compound	functional	Al-N distance in the transition state (breaking bond) [Å]	magnitude of the transition state's imaginary frequency (rigid slab) [cm-1]	net Bader charge on the adsorbate in the transition state [e]	zero-point correction to the forward barrier [eV]
reaction AlH2(N(CH3)3)* → AlH2* + N(CH3)3* on Al/Cu-terminated θ-CuAl2(101)	rev-vdW-DF2	3.60	38	0.04	-0.09